Calculated properties

Task: estimate the r2SCAN+rVV10 result for Cs2HgOH in P21/m.
Answer: Re(ε) at 633 nm 0.82 and dielectric loss factor ε″ at 633 nm wavelength 1.2

Task: estimate the r2SCAN result for Al4ZnCu3Sr2 in P-4m2.
Answer: Re(ε) at 633 nm -11 and dielectric loss factor ε″ at 633 nm wavelength 12

Q: What does r2SCAN give for CdAu3Mg2Y3 in Amm2?
A: The Re(ε) at 633 nm is -5.7 and the dielectric loss factor ε″ at 633 nm wavelength is 21.

Q: What does r2SCAN give for SnIr2RuSc4 in R-3m?
A: The Re(ε) at 633 nm is -2.0 and the dielectric loss factor ε″ at 633 nm wavelength is 14.

Q: What does r2SCAN give for La2AuGa3Al4 in P-4m2?
A: The Re(ε) at 633 nm is -1.9 and the dielectric loss factor ε″ at 633 nm wavelength is 29.

Q: What does r2SCAN give for CoMoNb2 in P4/mmm?
A: The Re(ε) at 633 nm is 2.7 and the dielectric loss factor ε″ at 633 nm wavelength is 42.

Q: What does r2SCAN give for ZnCu2Zr3 in Cmmm?
A: The Re(ε) at 633 nm is -0.11 and the dielectric loss factor ε″ at 633 nm wavelength is 19.

Task: estimate the r2SCAN result for AlPtLu in Pnma.
Answer: Re(ε) at 633 nm -2.6 and dielectric loss factor ε″ at 633 nm wavelength 16

Q: What does r2SCAN give for Y2PdAl in P4/mmm?
A: The Re(ε) at 633 nm is -3.6 and the dielectric loss factor ε″ at 633 nm wavelength is 18.

Q: What does r2SCAN give for AgGa3Al4 in Imm2?
A: The Re(ε) at 633 nm is -46 and the dielectric loss factor ε″ at 633 nm wavelength is 26.

Q: What does r2SCAN give for Sn3Cu2Ca2 in C2/m?
A: The Re(ε) at 633 nm is -7.9 and the dielectric loss factor ε″ at 633 nm wavelength is 17.

Q: What does r2SCAN give for Sn3Co2La7 in Cmmm?
A: The Re(ε) at 633 nm is 2.3 and the dielectric loss factor ε″ at 633 nm wavelength is 20.